Simulation summary

When the initial uptake of MoCl5 after the inhibitor C6H6 (100 Pa; a full layer wherever it stays) on bare W(110) versus amorphous Si3N4 with 4.3 NH2 and 4.3 NH per nm² (precursor at 10 Pa) is calculated with transition-state theory on r2SCAN+rVV10 (no better than guessing on published processes) (remark: this method missed its lab check on sticking probabilities; first steps on ideal surfaces, not a film's selectivity; one patch of a glass that a learned potential made; the slab has a lower form; this approach missed its lab check on selectivity; uptake on Si3N4 may be too high; uptake on W(110) is rough), the log10 of the W(110)/Si<sub>3</sub>N<sub>4</sub> uptake rate ratio at 250 °C is 0.0.